DFT results

Q: What does DFT-HSE06 give for the N–vacancy complex (NO–VY) in bixbyite Y$_{2}$O$_{3}$ (charge 0, spin 1, on the Y site with 6 O at a mean 2.28 Å, about C1 symmetry, nucleus: Y with 5 O at 2.18 to 2.31 Å and 1 N at 2.75 Å, 2.75 Å from the atom with the most spin) (remark: the isotropic part lacks core polarization)?
A: The ⁸⁹Y principal hyperfine coupling constant (smallest in magnitude) is -3.85 MHz, the ⁸⁹Y principal hyperfine coupling constant (intermediate in magnitude) is -3.88 MHz and the ⁸⁹Y principal hyperfine coupling constant (largest in magnitude) is -7.00 MHz.